| formula | space group | case | method | result |
|---|---|---|---|---|
| Au | #229 | substitutional Sn, 1 in 54 | DFT (r2SCAN) | density of states within about 0.4 eV of the Fermi level 0.305 states/eV per atom |
| Al5AsTe2Se2 | #71 | - | PET-OMAD-S (machine-learned potential) | shear modulus (Hill average) 26.17 GPa; Young's modulus (Hill average) 68.49 GPa; highest zone-centre vibration of the computed cell 269.6 cm⁻¹; Poisson's ratio (Hill average) 0.308; longitudinal speed of sound in a polycrystal 4.394 km/s; transverse speed of sound in a polycrystal 2.312 km/s |
| Zn4Cd2S3Se3 | #25 | substitutional Bi impurity at the Se site (site 2 of 3), 1 in 6 | PET-MAD-S 1.6+D3(BJ) (machine-learned potential) | substitution energy 3.0 eV |
| Zr2WGe2 | P4/mbm | Hf substituting for Zr, 1 in 12 | DFT (r2SCAN) | lattice constant a 6.812 Å; lattice constant c 3.820 Å; mean distance from the doped site to its 6 nearest neighbours 2.777 Å; change in volume per atom -0.229 % |
| Al2BP3 | #8 | - | hybrid DFT (HSE06) | calculated widest gap near the Fermi level 1.650 eV; calculated gap between filled and empty levels 1.650 eV |
| ordered GaP0.8Sb0.2 | #8 | (010)-oriented surface, 3.9 Å film | DFT (r2SCAN) | calculated band gap 2.0 eV |
| Cd2Mg2KAs3 | #166 | - | hybrid DFT (HSE06) | calculated widest gap near the Fermi level 0.862 eV; calculated gap between filled and empty levels 0.862 eV |
| Ti3Ru | Fm-3m | (110) surface, 11.0 Å film | BLYP | calculated band gap 0.0 eV |